Computed values

1. cubic double perovskite strontium gallium tantalate, neutral Sr vacancy defect, 40-atom cell, from the pure elements: MACE-MPA-0 (machine-learned potential) ΔEf 7.26 eV
2. BaSr₃Ni₂Bi₂O₁₂ (P4̄m2): r2SCAN meta-GGA density 7.192 g/cm³, average nearest-neighbor distance ⟨dNN⟩ 2.113 Å, a-axis lattice constant 5.690 Å, lattice constant c 8.040 Å, average distance from Ba to its 12 nearest neighbors 2.878 Å, average distance from Sr to its 12 nearest neighbors 2.836 Å
3. KCu₄S₃ (P4/mmm), neutral S self-interstitial, 32-atom cell: DFT-LDA N(E) within ~0.4 eV of EF 0.416 states/eV per atom
4. HfTi₂N₃ (P4/nmm): OFR2 N(E) within ~0.4 eV of EF 0.394 states/eV per atom
5. TaNb2MoS8 (Pmm2), neutral Nb vacancy (site 1 of 2), 24-atom cell: HISS+SOC N(E) within ~0.4 eV of EF 0.316 states/eV per atom
6. FePdNi₄(100) slab (C2/m), 3.8 Å film: GGA-PBEsol N(E) within ~0.2 eV of EF 1.093 states/eV per atom, spin polarization near EF -68.80 %, maximum local spin moment 2.801 Bohr magnetons
7. Ta₂Mo₅(0001) slab (R3̄m), 6.4 Å film: HSEsol+SOC (remark: doubtful) N(E) within ~0.2 eV of EF 0.632 states/eV per atom
8. Pd₂AuAgSn₄(112̄0) slab (P3̄m1), 10.4 Å film: DFT-LDA N(E) within ~0.2 eV of EF 0.406 states/eV per atom